We ran transition-state theory on rev-vdW-DF2//r²SCAN+rVV10 (no better than guessing on published processes) on the initial uptake of tricarbonyl(1,3-cyclohexadiene)ruthenium after the inhibitor bis(dimethylamino)dimethylsilane (100 Pa; a full layer wherever it stays) on bare Ru(0001) vs. methylated amorphous SiO₂ standing in for SiOCH, σ(Si-CH₃) = 2.8 nm⁻², σ(OH) = 1.4 nm⁻² (P_prec = 10 Pa) (remark: this method missed its lab check on sticking probabilities; first steps on ideal surfaces, not a film's selectivity; one patch of a glass that a learned potential made; the slab may have a lower form; this approach missed its lab check on selectivity; uptake on Ru(0001) is rough; uptake on SiOCH may be too high) and found that its log10 of the ratio of the uptake rate on Ru(0001) to that on SiOCH at 150 °C is 7.1, its log10 of the ratio of the uptake rate on Ru(0001) to that on SiOCH at 250 °C is 5.6 and its log10 of the ratio of the uptake rate on Ru(0001) to that on SiOCH at 350 °C is 4.6.